Calculated properties

Al$_2$Ga$_2$P$_3$As in Pm, No. 6, under biaxial strain of +3.6% in the (100) plane
functional: DFT-PBEsol
m$_e$*: 0.10 m_e

Ti$_2$CaSr$_2$O$_7$ in I4mm, No. 107, uniaxially strained by +0.75% along [001]
functional: DFT-PBE
m$_e$*: 0.61 m_e

Ge2Bi2SeTe4 in Cm, +3% biaxial strain in the (001) plane, other dimensions held
functional: DFT-PBEsol
remark: doubtful: the gap is so narrow that the bands may be inverted
m$_e$*: 0.10 m_e

AlLuLa$_2$O$_6$ in C2/m, No. 12, uniaxially strained by -1.6% along [001]
functional: DFT (LDA)
m$_e$*: 0.99 m_e

Sn$_2$Hf$_4$SiGeO$_{16}$ in P$\bar{4}$m2, No. 115
functional: DFT (r2SCAN)
m$_e$*: 0.51 m_e

MoSeTe, sheet, +1.5% uniaxial strain in its plane, at right angles to a shortest lattice vector, other dimensions held
functional: DFT-PBEsol
m$_e$*: 0.57 m_e

Al$_5$GaP$_3$As$_3$ in P3m1, No. 156, under biaxial strain of +2% in the (0001) plane
functional: r2SCAN+rVV10
remark: doubtful
m$_e$*: 0.18 m_e

Pb2STe in Pmm2, +1.5% biaxial strain in the (100) plane
functional: GLLB-SC
m$_e$*: 0.26 m_e

AgYCs$_2$Cl$_6$ in Fm$\bar{3}$m, No. 225
functional: DFT-PBEsol
m$_e$*: 0.37 m_e

Nb$_2$S$_5$ in Pmmn, No. 59
functional: AM05
m$_e$*: 0.42 m_e

ordered Sn$_{0.125}$Si$_{0.875}$C in R3m, No. 160, under biaxial strain of +1% in the (0001) plane
functional: PBE+D3
m$_e$*: 0.43 m_e

K2AgTaS4 in Fddd
functional: DFT-PBE
remark: doubtful
m$_e$*: 1.55 m_e

ordered Hf$_{0.75}$Ti$_{0.25}$O$_2$ in I$\bar{4}$2m, No. 121
functional: LAK
m$_e$*: 3.11 m_e

iron trigallide in P4$_2$/mnm, No. 136, under biaxial strain of +2% in the (001) plane
functional: DFT (r2SCAN)
remark: doubtful
m$_e$*: 1.11 m_e

ordered Cd$_{0.5}$Zn$_{0.5}$Se in P$\bar{4}$m2, No. 115, under biaxial strain of +1% in the (001) plane
functional: AM05
m$_e$*: 0.07 m_e

InScN2 in P3m1
functional: DFT-PBE
m$_e$*: 0.21 m_e

CsH2SbO4 in P21, -1.5% biaxial strain in the (001) plane
functional: DFT-PBE
m$_e$*: 0.63 m_e

Pb$_8$S$_2$Se$_3$Te$_3$ in Pmm2, No. 25, uniaxially strained by +1% along [001]
functional: DFT-PBE
remark: doubtful
m$_e$*: 1.19 m_e

Y3Al4N7 in C2/m
functional: DFT-PBEsol
m$_e$*: 0.35 m_e

Zn$_2$GeSiN$_4$ in Pc, No. 7, +2% axial strain along [001] at fixed cross-section
functional: DFT-PBEsol
m$_e$*: 0.25 m_e

SnZnCdO$_4$ in Pmma, No. 51, under biaxial strain of +0.8% in the (001) plane
functional: DFT-PBE
m$_e$*: 0.15 m_e

Sn$_4$ZnMgO$_{10}$ in Amm2, No. 38
functional: PBEsol+U
m$_e$*: 0.24 m_e

Li2CaSiO4 in P3121
functional: DFT-PBEsol
m$_e$*: 0.62 m_e

ordered Hf$_{0.5}$Ti$_{0.5}$O$_2$ in Pmn2$_1$, No. 31, P = 5 GPa
functional: DFT-PBE
remark: doubtful
m$_e$*: 1.52 m_e